DFT results

In(101) on O-ended PtCoO2(0001) (delafossite structure) by r²SCAN+rVV10 (remark: this method failed its lab check) => work of separation 2.72 J/m², work of adhesion (at most twice the metal's surface energy) 1.03 J/m², contact angle 0 degrees
Pm-3m SrTiO3(110) on Pm-3m TlBr(110) by r²SCAN+rVV10 with HSE06 band edges => valence offset (film less substrate) -0.95 eV, conduction offset (film less substrate) 0.54 eV
Cu (111) [Fm3̄m] on top of ZnF₂ (110) [P4₂/mnm] by r²SCAN+rVV10 (remark: this method failed a lab check: work of separation) => work of separation 0.76 J/m²
WGe₂/AlN (0001̄) stack by r²SCAN with HSE06 band edges (remark: this method failed its lab check) => electron barrier 2.56 eV, hole barrier 3.05 eV
CaSnF₆ (011̄2) [R3̄] on SiC (111)B [F4̄3m] by r²SCAN+rVV10 with HSE06 band edges => valence offset (film less substrate) -3.68 eV, conduction offset (film less substrate) 2.06 eV
BP (110)–CoAl (110) interface by r²SCAN+rVV10 => spacing 1.80 Å
I41/amd Sn(100) on Fm-3m CeO2(111) by r²SCAN+rVV10 with HSE06 band edges (remark: this method failed a lab check: a barrier's change between two metals on one substrate) => electron barrier 0.75 eV, hole barrier 2.72 eV
substitutional Be on the Ga site at the Pt(311)/GaN(101̄0) interface, areal density 2.02 × 10¹⁴ cm⁻² by HSE (remark: an idealized interface; the same calculation in r2SCAN failed its lab check on Si and Ge) => electron barrier 1.97 eV, hole barrier 1.22 eV
crystalline CrW deposited on a-Al₂O₃, interfacial oxygen 7 nm⁻² by r²SCAN (remark: a learned potential made the glass) => work function of the parted electrode 5.246 eV, unrelaxed work of separation 1.456 J/m²
ScSb/InP (001) stack by r²SCAN => interface energy -0.13 J/m²
Pt₂Si (100) [I4/mmm] on top of BaS (100) [Fm3̄m] by r²SCAN+rVV10 => shortest distance across 2.39 Å, interface dipole 2.59 eV
Au (100) [Fm3̄m] on top of BP (100) [F4̄3m] by r²SCAN+rVV10 => shortest distance across 2.20 Å, interface dipole -0.16 eV
LaMg₃ (110) [Fm3̄m] on top of Li₃NbO₄ (110) [I4̄3m] by r²SCAN+rVV10 (remark: this method failed a lab check: work of separation) => work of separation 1.01 J/m²
CuAu(101) on HfO2(001) (tetragonal zirconia structure) by r²SCAN+rVV10 => spacing 2.12 Å
SiO₂ (100) [P4₁2₁2] on CdS (110) [F4̄3m] by r²SCAN+rVV10 with HSE06 band edges => valence offset (film less substrate) -2.84 eV, conduction offset (film less substrate) 2.60 eV
Sc₅Ge₃ (0001) [P6₃/mcm]/SrWO₄ (112) [I4₁/a] interface by r²SCAN+rVV10 with HSE06 band edges (remark: this method failed a lab check: a barrier's change between two metals on one substrate) => electron barrier 0.80 eV, hole barrier 5.15 eV